Calculated properties

Q: What does r2SCAN+rVV10 give for a GaNaSe$_{2}$(211) slab (I$\bar{4}$2d, no. 122)?
A: The surface energy per unit area is 0.52 J/m².